Computed values

* gaseous MoF(OH)⁻, sextet, anion of: fluoro(hydroxo)molybdenum: r2SCAN-D4//ωB97X-D3(BJ) (remark: the doublet is spin-contaminated, so the true gap may differ much; a ground state's spin is unsure) doublet–sextet electronic energy gap, E(doublet) − E(sextet) 0.59 eV
* gaseous Mo(PMe3)2⁻, sextet, anion of: bis(trimethylphosphine)molybdenum: r2SCAN-D4//ωB97X-D3(BJ) (remark: the doublet is spin-contaminated, so the true gap may differ much; a ground state's spin is unsure; more diffuse functions might bind the anion more; the ion is at best metastable) doublet–sextet electronic energy gap, E(doublet) − E(sextet) 0.34 eV
* gaseous OsF2⁺, sextet, cation of: osmium difluoride: r2SCAN-D4//ωB97X-D3(BJ) (remark: the doublet is spin-contaminated, so the true gap may differ much) doublet–sextet electronic energy gap, E(doublet) − E(sextet) 0.65 eV
* gaseous MoF2⁻, sextet, anion of: molybdenum difluoride: B2GP-PLYP-D3(BJ)//ωB97X-D3(BJ) (remark: the doublet is spin-contaminated, so the true gap may differ much; a ground state's spin is unsure) doublet–sextet electronic energy gap, E(doublet) − E(sextet) 0.67 eV